First-principles data

amorphous MoO₃ slab with a surface OH density of 4.1 per nm², modeling the native oxide on molybdenum, reaction O-H* + Hf(NMe2)4 → O-Hf(NMe2)3* + HNMe2 (Hf(NMe2)4 = tetrakis(dimethylamido)hafnium) at a full inhibitor layer of aniline (bound by aniline + OH* → C6H6N* + H2O; 2.7 per nm²), lateral cell area 1.46 nm², under 10 Pa of gas / transition-state theory on optB88-vdW//r2SCAN+rVV10 (remark: not checked against measurements; a structure isn't fully relaxed; from a constrained structure, not a true saddle; its electronic state is in doubt; one patch of a glass that a learned potential made; with estimated vibrations) / activation energy of the reaction from the adsorbed state, from the local Arrhenius slope at 250 °C 1.23 eV / log10(k/s⁻¹) from the adsorbed state at 250 °C 1.2 / log k_b (base 10, backward reaction, s⁻¹) at 250 °C -7.9 / log10 of the reaction probability at 250 °C -1.0
clean tungsten (110) surface, reaction AlCl3 → AlCl2* + Cl* at a full inhibitor layer of (dimethylamino)trimethylsilane (bound by SiMe3(NMe2) → SiC5H14N* + ½ H2; 2.0 per nm²), lateral cell area 1.48 nm², under 10 Pa of gas / transition-state theory on optB88-vdW//r2SCAN+rVV10 (remark: not checked against measurements; from a constrained structure, not a true saddle; the inhibitors move aside, over an unknown barrier; the top may be a constrained point on the way into the layer; with estimated vibrations) / activation energy of the reaction from the adsorbed state, from the local Arrhenius slope at 250 °C 0.65 eV / log10(k/s⁻¹) from the adsorbed state at 250 °C 6.4 / log10 of the reaction probability at 250 °C 0.0